DFT results

H2CdGeO4 (No. 6), -1% (001) biaxial strain by HSE06@PBE -> calculated min. direct gap 3.242 eV